Calculated properties

W$_2$N (I4$_1$/amd) was studied in RPBE on rescaled r2SCAN geometries, where its bulk density of states at the Fermi level equals 0.553 states/(eV atom).